Simulation summary

Within HSE06, the inner-shell 1s electrons of C atoms in Ti₂CN in P4/mmm is found to have a binding energy relative to the Fermi level of 281.76 eV.
Within r2SCAN, the Cr 2p core level of Cr2B3 in Cmcm (reference: chromium, in space group 229) is found to have a binding energy relative to the Fermi level of 573.72 eV, a core-level ΔEb of -0.54 eV, an initial-state core-level shift of -0.11 eV and a final-state contribution to the CLS of -0.43 eV.